Within ωB97M(2)//PBE0-D3(BJ), the gas-phase reaction Hf(NMe2)3(OiPr) → Hf(NMe2)3 + OiPr (remark: not checked against measurements) is found to have an enthalpy of bond dissociation at 298 K of 518.7 kJ/mol.
Within r²SCAN-D4//PBE0-D3(BJ), the gas-phase reaction Cu(thd) → Cu + thd (thd: 2,2,6,6-tetramethyl-3,5-heptanedionato) (remark: not checked against measurements) is found to have an enthalpy of bond dissociation at 298 K of 346.7 kJ/mol.
the gas-phase reaction Li(OH) → Li + OH was studied in ωB97M(2)//PBE0-D3(BJ) (remark: not checked against measurements), where its enthalpy of bond dissociation at 298 K equals 423.9 kJ/mol.
Within ωB97M-V//PBE0-D3(BJ), the gas-phase reaction Sr(OtBu)2 → Sr(OtBu) + OtBu (remark: not checked against measurements) is found to have an enthalpy of bond dissociation at 298 K of 390.8 kJ/mol, a Gibbs free energy of reaction at 298 K and 1 bar of 347 kJ/mol, a Gibbs free energy of reaction at 500 K and 1 bar of 314 kJ/mol and a Gibbs free energy of reaction at 700 K and 1 bar of 280 kJ/mol.
the gas-phase reaction Ru(C2H4)(CO)4 → Ru(CO)4 + C2H4 was studied in ωB97M-V//PBE0-D3(BJ) (remark: this method missed its lab check), where its enthalpy of bond dissociation at 298 K equals 125.6 kJ/mol, its Gibbs free energy of reaction at 298 K and 1 bar equals 75 kJ/mol, its Gibbs free energy of reaction at 500 K and 1 bar equals 40 kJ/mol and its Gibbs free energy of reaction at 700 K and 1 bar equals 5 kJ/mol.
Within CCSD(T)//PBE0-D3(BJ), the gas-phase reaction Ni(CO)3(PMe3) → Ni(CO)3 + PMe3 (remark: the program warned about an electronic state) is found to have an enthalpy of bond dissociation at 298 K of 151.6 kJ/mol.
the gas-phase reaction Sr(guan)2 → Sr(guan) + guan (guan: N,N'-diisopropyl-2-dimethylamidoguanidinato) was studied in ωB97M(2)//PBE0-D3(BJ) (remark: not checked against measurements), where its enthalpy of bond dissociation at 298 K equals 390.7 kJ/mol.
the gas-phase reaction SnH3(NEtMe) → SnH3 + NEtMe was studied in CCSD(T)//PBE0-D3(BJ) (remark: not checked against measurements), where its enthalpy of bond dissociation at 298 K equals 256.1 kJ/mol.
Within r²SCAN-D4//PBE0-D3(BJ), the gas-phase reaction TaF4(NMe2) → TaF3(NMe2) + F is found to have an enthalpy of bond dissociation at 298 K of 590.1 kJ/mol.
Within ωB97M-V//PBE0-D3(BJ), the gas-phase reaction PH2(NEt2) → PH2 + NEt2 (remark: not checked against measurements) is found to have an enthalpy of bond dissociation at 298 K of 274.1 kJ/mol, a Gibbs free energy of reaction at 298 K and 1 bar of 223 kJ/mol, a Gibbs free energy of reaction at 500 K and 1 bar of 188 kJ/mol and a Gibbs free energy of reaction at 700 K and 1 bar of 153 kJ/mol.
the gas-phase reaction Rh(Me-amd)(CO)2 → Rh(Me-amd)(CO) + CO (Me-amd: N,N'-dimethylacetamidinato) was studied in PBE0-D3(BJ) (remark: not checked against measurements), where its enthalpy of bond dissociation at 298 K equals 225.5 kJ/mol and its reaction entropy at a temperature of 298 K and a pressure of 1 bar equals 157 J/(mol K).
Within ωB97M-V//PBE0-D3(BJ), the gas-phase reaction SnH2(NH2Me) → SnH2 + MeNH2 (remark: not checked against measurements) is found to have an enthalpy of bond dissociation at 298 K of 95.2 kJ/mol, a Gibbs free energy of reaction at 298 K and 1 bar of 54 kJ/mol, a Gibbs free energy of reaction at 500 K and 1 bar of 26 kJ/mol and a Gibbs free energy of reaction at 700 K and 1 bar of -1 kJ/mol.
Within ωB97M-V//PBE0-D3(BJ), the gas-phase reaction LaCl2(OH) → LaCl2 + OH (remark: not checked against measurements) is found to have an enthalpy of bond dissociation at 298 K of 548.2 kJ/mol, a Gibbs free energy of reaction at 298 K and 1 bar of 508 kJ/mol, a Gibbs free energy of reaction at 500 K and 1 bar of 480 kJ/mol and a Gibbs free energy of reaction at 700 K and 1 bar of 452 kJ/mol.
the gas-phase reaction Ru(tBu-amd)2(CO)2 → Ru(tBu-amd)2(CO) + CO (tBu-amd: N,N'-di-tert-butylacetamidinato) was studied in ωB97M-V//PBE0-D3(BJ) (remark: this method missed its lab check), where its enthalpy of bond dissociation at 298 K equals 166.6 kJ/mol, its Gibbs free energy of reaction at 298 K and 1 bar equals 113 kJ/mol, its Gibbs free energy of reaction at 500 K and 1 bar equals 77 kJ/mol and its Gibbs free energy of reaction at 700 K and 1 bar equals 42 kJ/mol.
the gas-phase reaction ScCp2(NH2) → ScCp2 + NH2 was studied in ωB97M-V//PBE0-D3(BJ) (remark: not checked against measurements), where its enthalpy of bond dissociation at 298 K equals 386.5 kJ/mol, its Gibbs free energy of reaction at 298 K and 1 bar equals 335 kJ/mol, its Gibbs free energy of reaction at 500 K and 1 bar equals 302 kJ/mol and its Gibbs free energy of reaction at 700 K and 1 bar equals 269 kJ/mol.
Within r²SCAN-D4//PBE0-D3(BJ), the gas-phase reaction Rh(C5Me5)(cod) → Rh(cod) + C5Me5 (cod: 1,5-cyclooctadiene) (remark: not checked against measurements) is found to have an enthalpy of bond dissociation at 298 K of 371.4 kJ/mol.